DFT results

Crystal & Symmetry & System & Functional & Remark & Result \\
\hline
aqueous conversion of [Zn(C6H4O2)(H2O)4] (octahedral, singlet, ligand bound by 2 phenolic O) to [Zn(C6H4O2)(H2O)3] (trigonal bipyramidal, singlet, ligand bound by 2 phenolic O) & - & balanced by liquid water; ligand, in any protonation state: catecholate & PBE0-D3(BJ)/SMD//B3LYP-D4 with no outer waters & not checked against measurements & ΔG° at 25 °C -8.6 kJ/mol \\
substitutional F (Ru site, 2.2 Å deep) in Ru/Si-terminated RuSi(110) (CsCl prototype) & - & F relaxes off the site & rev-vdW-DF2 & this method missed its lab check on pure metals; metastable, as the impurity lies over 1 eV lower away from the site & reaction energy for substituting F for Ru, consuming HF(g) and yielding ½ H$_{2}$(g) and Ru(s) 3.38 eV; solute segregation energy (zero at the corresponding site 4.2 Å deep, negative where this site is more stable) -0.56 eV \\
periclase (MgO) & - & substitutional Cr on the Mg site, in its lowest form at each charge & HSE06 & the supercell may bias an open shell's anisotropy; not checked against measurements & ΔE^f (q = 0, hydrostatic, ΔV/V$_{0}$ = -1.5%) 47 meV; ΔE^f (q = 0, hydrostatic, ΔV/V$_{0}$ = +1.5%) -45 meV; formation energy shift for q = 0 under -2% in-plane biaxial strain on (001), energetically preferred orientation -61 meV; formation energy shift for q = 0 under +2% in-plane biaxial strain on (001), energetically preferred orientation -159 meV; formation enthalpy change of the defect in charge state 0 with uniaxial loading along [110] to -1% strain, preferred orientation -16 meV; formation enthalpy change of the defect in charge state 0 with uniaxial loading along [110] to +1% strain, preferred orientation -39 meV \\
amorphous InGaZnO4 & - & O atom (bonded to 2 In and 1 Zn at 1.92 to 2.12 Å), defect-free, quenched sample 4 & HSE06 on r²SCAN geometries & such values missed their lab check; a learned potential made the glass & ¹⁷O quadrupole coupling C_Q (eQV_zz/h) 5.16 MHz \\
orthorhombic Si$_{2}$N$_{2}$O & Cmc2$_{1}$ & substitutional Zn on the Si site, charge +1, spin 3/2, about C1 symmetry, nucleus: Si with 1 O at 1.61 Å and 3 N at 1.70 to 1.75 Å, 3.36 Å from the atom with the most spin, mean of 3 alike & HSE06 & not fully relaxed & integrated spin magnetization in the atom's Voronoi volume 0.000 electrons; PAW-sphere s spin population of the atom -0.003 electrons; p contribution to the site's PAW-sphere spin magnetisation -0.008 electrons; d-orbital spin population in the atom's PAW sphere 0.004 electrons \\
bare Cu(100) & - & ordered monolayer of the phosphonic acid C8H19O3P (R-PO(OH)2 → RPO3* + H2, R = octyl) & rev-vdW-DF2 & this kind of calculation missed its lab check & optimal packing density among 3.94, 4.51 and 5.26 (lowest energy per molecule) 3.94 molecules/nm² \\
Mo(110) surface alloy with 25 at.% Cu in the outermost layer & - & - & RPBE & the added element's arrangement is assumed & work function φ 4.25 eV \\
a-In-Ga-O (cation ratio In:Ga = 1:5) & - & O atom (bonded to 1 In and 2 Ga; 3.32 Å from the defect) at an O vacancy (charge +2; the missing O was bonded to 1 In and 2 Ga; nearest metals Ga at 2.0 Å, In at 2.4 Å, Ga at 2.5 Å, Ga at 3.4 Å and Ga at 3.7 Å) & HSE06 on r²SCAN geometries & such values missed their lab check; a learned potential made the glass; the structure isn't a minimum in HSE06; includes a lasting rearrangement of the glass & ¹⁷O quadrupole coupling C_Q (eQV_zz/h) 5.29 MHz \\
reaction in which water, assisted by HF, cleaves the Ge–F bond of [GeF$_{4}$-F]⁻ in aqueous solution & - & 3 further explicit waters, etchant at 1 mol/L, an alternative to the lowest path found, associative path & r²SCAN-D4/SMD//B3LYP-D4 & this method missed its lab check & activation free energy at 25 °C (largest rise from the reactants or any earlier minimum) 77.4 kJ/mol \\
the reactant complex of the gas-phase oxidative addition RuCl4 + NH3 → RuH(NH2)Cl4 & - & singlet & PBE0-D3(BJ)//ωB97X-D3(BJ) & not checked against measurements; a ground state's spin is unsure & H$_{rel}$ (298 K, separated reactants as zero) -109.5 kJ/mol \\
gaseous SiH2ClI & - & name: chloroiodosilane & PBE0-D3(BJ)//ωB97X-D3(BJ) & - & ionization energy without geometry relaxation 9.86 eV; ionization energy (adiabatic) 9.64 eV \\
alpha-quartz SiO$_{2}$ & - & O-site vacancy paired with substitutional Hf on the Si site, charge -1, spin 1/2, about C1 symmetry, nucleus: O with 1 Si at 1.58 Å and 1 Hf at 1.97 Å, 1.97 Å from the atom with the most spin & HSE06 & a lower, rearranged state exists & ¹⁷O principal hyperfine coupling constant (smallest in magnitude) 3.02 MHz; ¹⁷O A-tensor eigenvalue of intermediate magnitude 4.17 MHz; ¹⁷O HFC principal value A$_{ii}$ (greatest in magnitude) -9.10 MHz; core spin-polarisation contribution to A$_{iso}$(¹⁷O) 1.84 MHz \\